DFT-PBEsol run on KMnSbI6 (#149), neutral V(I), 27-atom cell, from the pure elements finished: E_form = 2.07 eV
hybrid DFT (HSE06) run on ScIn4AlN6 (#5), neutral Sc(In) (site 4 of 4), 36-atom cell, from the pure elements finished: E_form = -3.69 eV
rVV10 run on Sc2Ge2Te5 (R3m), neutral Ge vacancy (site 2 of 2), 36-atom cell, from the pure elements finished: E_form = 0.78 eV
SevenNet-l3i5 (machine-learned potential) run on La4CoCl5 (#12), neutral V(Cl) (site 1 of 3), 30-atom cell, from the pure elements finished: E_form = 3.54 eV
hybrid DFT (HSE06) run on Sc5AsTe5 (#12), neutral Te(Sc) (site 1 of 3), 33-atom cell, from the pure elements (remark: doubtful: it includes the strain energy of another functional's geometry) finished: E_form = 3.09 eV
hybrid DFT (HSE06) run on CaSc2Cu9 (C2/m), neutral Sc vacancy, 36-atom cell, from the pure elements (remark: doubtful: it includes the strain energy of another functional's geometry) finished: E_form = 1.45 eV
hybrid DFT (HSE06) run on HgZn7SeTe7 (#6), neutral V(Te) (site 2 of 7), 32-atom cell, from the pure elements (remark: doubtful: it includes the strain energy of another functional's geometry) finished: E_form = 3.22 eV
DFT (r2SCAN) run on MoNi3 (#223), neutral Mo(Ni), 32-atom cell, Ni-rich (remark: doubtful) finished: E_form = 1.50 eV